Computed values

| crystal | space group | case | theory | incompressibility [GPa] |
|---|---|---|---|---|
| Y3BO3N2 | P-6m2 | - | r2SCAN meta-GGA | 138 |
| Ga3Te4I | #5 | - | r2SCAN+rVV10 | 25 |
| La2Be2ZrO7 | #113 | - | r2SCAN meta-GGA | 135 |
| PbBi2MgO8 | #2 | - | r2SCAN meta-GGA | 135 |
| Mn3IrCu3Te | #12 | - | r2SCAN meta-GGA | 121 |
| MoF3 | Cmcm | - | r2SCAN+U | 26 |
| Ni3Fe2TeO9 | #158 | - | r2SCAN+U | 187 |
| CaTi2CN2 | P-3m1 | - | r2SCAN meta-GGA | 213 |
| Zr3Co3Ge2P | P-62m | - | r2SCAN meta-GGA | 157 |
| FeCoAl4 | #123 | without spin polarization | r2SCAN meta-GGA | 162 |
| SrGe4 | #164 | - | r2SCAN+rVV10 | 60 |
| MnTlAs | #129 | - | r2SCAN meta-GGA | 25 |